First-principles data

Task: estimate the r2SCAN meta-GGA result for Cs2CaTeS (Ima2) (remark: doubtful: the cell and its end members may not have kept one structure).
Answer: enthalpy of mixing ΔH_mix from the Ibam end members Cs2CaTe2 and Cs2CaS2 10.10 meV atom⁻¹